DFT (r2SCAN) predicts that a Ga atom (neighbours O at 1.83 and 1.86 Å; H at 1.73 Å; nearest metal Zn at 3.00 Å; 1.73 Å from the defect) with the most spin in its sphere at an O vacancy holding one H (charge 0; as H on metal; the missing O was bonded to 1 Ga and 2 Zn; nearest metals Zn at 1.6 Å, Zn at 1.8 Å, Ga at 2.2 Å, Zn at 3.3 Å and Ga at 3.3 Å) in InGaZnO4 (amorphous, low density, 5.53 g/cm³) (remark: a learned potential made the glass; this form is never the stable one in HSE06) has a net s spin on the atom (in its PAW sphere) of 0.164 electrons, a net p spin on the atom (in its PAW sphere) of 0.129 electrons and a net d spin on the atom (in its PAW sphere) of 0.000 electrons. HSE06 on r2SCAN geometries predicts that an In atom (neighbours O at 2.10, 2.15, 2.27, 2.29 and 2.38 Å; H at 2.02 Å; nearest metal In at 3.31 Å; 2.02 Å from the defect) at an O vacancy holding one H (charge 0; as H on metal; the missing O was bonded to 2 In and 2 Zn; nearest metals In at 1.6 Å, In at 2.1 Å, Zn at 2.3 Å, Zn at 3.1 Å and Zn at 3.5 Å) in a-In–Ga–Zn–O with cation ratio In:Ga:Zn = 5:1:6 (remark: a learned potential made the glass; it may ionize in a larger cell; this form is never the stable one in HSE06) has a net s spin on the atom (in its PAW sphere) of 0.002 electrons, a net p spin on the atom (in its PAW sphere) of 0.003 electrons and a net d spin on the atom (in its PAW sphere) of 0.002 electrons. DFT (r2SCAN) predicts that a Zn atom (neighbours O at 1.94, 1.95 and 1.97 Å; H at 1.79 Å; nearest metal Zn at 3.04 Å; 1.79 Å from the defect) at an O vacancy holding one H (charge 0; as H on metal; the missing O was bonded to 1 Ga and 3 Zn; nearest metals Zn at 1.6 Å, Ga at 1.9 Å, Zn at 2.3 Å, Zn at 2.3 Å and Ga at 3.2 Å) in amorphous gallium-zinc oxide (1:5 Ga:Zn) (remark: a learned potential made the glass; it may ionize in a larger cell; this form is never the stable one in HSE06) has a net s spin on the atom (in its PAW sphere) of 0.007 electrons, a net p spin on the atom (in its PAW sphere) of 0.014 electrons and a net d spin on the atom (in its PAW sphere) of 0.009 electrons. LAK on r2SCAN geometries predicts that an H atom (neighbours Ga at 1.62 Å (which has 3 O), Zn at 1.82 Å (3 O); nearest O at 2.81 and 2.84 Å) at an O vacancy holding one H (charge 0; as H on metal; the missing O was bonded to 1 Ga and 3 Zn; nearest metals Ga at 1.7 Å, Zn at 2.0 Å, Zn at 2.8 Å, Zn at 3.1 Å and Ga at 3.5 Å) in amorphous gallium-zinc oxide (1:2 Ga:Zn) (remark: a learned potential made the glass; the structure isn't a minimum in HSE06; it may ionize in a larger cell; this form is never the stable one in HSE06) has a net s spin on the atom (in its PAW sphere) of 0.001 electrons.